Computed values

Zr4Ta2Ge3C3 (C2/c) by r2SCAN -> average Zr Bader charge 1.66 e, average Ta Bader charge 1.43 e, average Ge Bader charge -1.08 e, average C Bader charge -2.09 e
MnTiSe3 (C2/m) by r2SCAN -> average Mn Bader charge 1.20 e, average Ti Bader charge 1.74 e, average Se Bader charge -0.98 e
CaSn2S5 (P-1, triclinic) by r2SCAN+rVV10 -> average Ca Bader charge 1.58 e, average Sn Bader charge 1.65 e, average S Bader charge -0.97 e
LaYRh4In2 (P-6m2, hexagonal) by r2SCAN -> average La Bader charge 1.45 e, average Y Bader charge 1.72 e, average Rh Bader charge -0.95 e, average In Bader charge 0.32 e